Crystal; Symmetry; System; Functional; Remark; net magnetic moment μ [Bohr magnetons per atom]
nickel selenite; Pnma, No. 62; -4.5% equibiaxial strain in (001); r²SCAN+rVV10; not the ground state; 0.40